## monoclinic Bi2 O2 Sr2 Te3 (space group #12), neutral Te-on-Bi antisite defect, 27-atom cell, chemical potentials of the pure elements
SevenNet-0 (machine-learned potential) results
defect formation energy: 0.63 eV

## trigonal Al2 C2 Cr1 Hf3 (space group #156), neutral N interstitial, 32-atom cell, chemical potentials of the pure elements
optB88-vdW results
remark: doubtful: it includes the strain energy of another functional's geometry
defect formation energy: -2.44 eV

## monoclinic Au1 Sn3 (space group #5), neutral Sn vacancy (14-fold site), 32-atom host supercell, Sn-rich regime
DFT-PBEsol results
remark: doubtful
defect formation energy: 0.56 eV

## rhombohedral Al1 Cr1 Ga2 O6 (space group #146), neutral Al-on-Cr antisite defect, 40-atom cell, chemical potentials of the pure elements
DFT (r2SCAN) results
remark: doubtful
defect formation energy: -2.22 eV

## monoclinic C5 Hf1 Zr4 (space group #12), neutral Zr vacancy (site 2 of 2), 30-atom cell, chemical potentials of the pure elements
vdW-DF2 results
remark: doubtful: it includes the strain energy of another functional's geometry
defect formation energy: 7.96 eV

## monoclinic Al6 Cu1 Ti7 (space group #10), neutral Ti vacancy (site 2 of 4), 28-atom cell, chemical potentials of the pure elements
DFT (r2SCAN) results
defect formation energy: 2.04 eV

## rhombohedral Pb7 Se6 Te1 (space group #166), neutral Se-on-Pb antisite defect (site 3 of 4), 42-atom cell, chemical potentials of the pure elements
hybrid DFT (HSE06) results
defect formation energy: 2.78 eV

## trigonal Se2 Te1 Zn3 (space group #156), neutral Te-on-Se antisite defect (site 1 of 2), 24-atom cell, chemical potentials of the pure elements
DFT (r2SCAN) results
defect formation energy: 0.60 eV

## monoclinic Cd1 Mg3 O7 Zn3 (space group #8), neutral Mg vacancy (site 1 of 3), 28-atom cell, chemical potentials of the pure elements
MACE-MPA-0 (machine-learned potential) results
defect formation energy: 7.19 eV

## trigonal Al3 As4 In3 N2 (space group #156), neutral Al vacancy (site 1 of 3), 36-atom cell, chemical potentials of the pure elements
DFT-PBEsol results
defect formation energy: 2.98 eV

## orthorhombic Cd3 Mg1 O4 (space group #65), neutral Mg vacancy, 32-atom cell, chemical potentials of the pure elements
DFT (r2SCAN) results
defect formation energy: 7.26 eV

## hexagonal Cl1 La5 Sn3 (space group #193), neutral N interstitial, 36-atom cell, chemical potentials of the pure elements
DFT-PBEsol results
defect formation energy: -1.18 eV

## rhombohedral Fe1 O6 Sc2 Sr1 (space group #148), neutral Sc vacancy, 30-atom cell, chemical potentials of the pure elements
DFT-PBEsol results
defect formation energy: 6.91 eV

## Li3H3N2 (space group Pm), neutral N vacancy (4-fold site), 32-atom cell, from the pure elements
hybrid DFT (HSE06) results
remark: doubtful: it includes the strain energy of another functional's geometry
defect formation energy: 3.47 eV

## CdZnTe2 (space group P3m1), neutral Zn interstitial, 36-atom cell, from the pure elements
DFT (r2SCAN) results
defect formation energy: 1.84 eV

## monoclinic C6 Nb1 Ta2 W3 (space group #8), neutral W vacancy (site 3 of 3), 24-atom cell, chemical potentials of the pure elements
DFT (r2SCAN) results
defect formation energy: 4.93 eV

## orthorhombic Hf1 Si2 Ta3 (space group #42), neutral C interstitial, 36-atom cell, chemical potentials of the pure elements
hybrid DFT (HSE06) results
remark: doubtful: it includes the strain energy of another functional's geometry
defect formation energy: 1.26 eV

## TaWMo2N4 (space group C2), neutral N vacancy (next to 3 Mo, 1 Ta and 2 W), 24-atom cell, from the pure elements
r2SCAN+SOC results
remark: doubtful: it includes the strain energy of another functional's geometry
defect formation energy: 0.89 eV

## rhombohedral Mn1 Ni1 S1 Te1 (space group #160), neutral Ni-on-S antisite defect, 28-atom cell, chemical potentials of the pure elements
r2SCAN+rVV10 results
defect formation energy: 3.28 eV

## rhombohedral Bi2 Pb1 S4 (space group #166), neutral Pb-on-Bi antisite defect, 28-atom cell, chemical potentials of the pure elements
hybrid DFT (HSE06) results
remark: doubtful: it includes the strain energy of another functional's geometry
defect formation energy: 0.69 eV

## Ni5Ga2Sb (space group I4/mmm), neutral Sb vacancy, 32-atom cell, from the pure elements
DFT-PBEsol results
defect formation energy: 2.83 eV

## tetragonal Al1 In6 Sb7 (space group #119), neutral Sb vacancy (site 4 of 4), 28-atom cell, chemical potentials of the pure elements
DFT-PBEsol results
defect formation energy: 1.85 eV

## tetragonal Al1 Nb5 W4 (space group #123), neutral W vacancy (14-fold site), 40-atom cell, chemical potentials of the pure elements
DFT (r2SCAN) results
defect formation energy: 2.83 eV

## LiBi4Nb3O14 (space group C2/c), neutral Bi vacancy (7-fold site), 44-atom cell, from the pure elements
r2SCAN+rVV10 results
defect formation energy: 5.95 eV

## monoclinic Mg3 N4 Sn1 Sr1 (space group #8), neutral N vacancy (site 4 of 4), 27-atom cell, chemical potentials of the pure elements
DFT-PBEsol results
defect formation energy: 2.51 eV

## TiNbW2N4 (space group Amm2), neutral W vacancy (site 2 of 2), 24-atom cell, from the pure elements
DFT (r2SCAN) results
defect formation energy: 0.32 eV

## Ru1 S1, neutral Ru vacancy in a sheet, 36-atom host supercell, Ru-rich regime
DFT-PBEsol results
defect formation energy: 0.94 eV

## Sc4In3AlN8 (space group Pm), neutral Al-on-In antisite (site 1 of 3), 32-atom cell, from the pure elements
hybrid DFT (HSE06) results
remark: doubtful: it includes the strain energy of another functional's geometry
defect formation energy: -2.45 eV

## orthorhombic Ni3 Si4 Ti1 (space group #26), neutral Ni vacancy (8-fold site), 32-atom cell, chemical potentials of the pure elements
DFT (LDA) results
remark: doubtful: it includes the strain energy of another functional's geometry
defect formation energy: 1.99 eV

## rhombohedral Rh3 Si1 Y2 (space group #166), neutral Si vacancy, 24-atom cell, chemical potentials of the pure elements
PET-OMAD-S (machine-learned potential) results
defect formation energy: 3.88 eV

## orthorhombic Al3 Ni1 (space group #47), neutral Al vacancy (next to 10 Al and 2 Ni), 32-atom host supercell, Ni-rich regime
MACE-MPA-0 (machine-learned potential) results
remark: doubtful: it relaxed to a cell whose proportions differ from the given one's by over 8%
defect formation energy: -0.10 eV

## tetragonal P4 Pd1 Si3 (space group #121), neutral P vacancy, 32-atom cell, chemical potentials of the pure elements
DFT (LDA) results
remark: doubtful: it includes the strain energy of another functional's geometry
defect formation energy: 1.61 eV